Computed values

the reaction Al(C2H5)Cl* → AlCl* + C2H5* on Al-terminated γ-TiAl(110)
functional: r²SCAN+rVV10//rev-vdW-DF2
remark: this method puts whole depositions too far uphill; the slab's lower magnetic state isn't used
reaction energy at infinite separation of the adsorbed species: 0.39 eV

scission of HN(CH3)2* into CH3NHCH2* and H* on Si-terminated MnP-type RhSi(011) (cell axes ordered b < a < c)
functional: RPBE//rev-vdW-DF2
transition-state energy relative to the adsorbed reactant: 1.59 eV
transition-state energy referenced to the vapour-phase reactant: 0.78 eV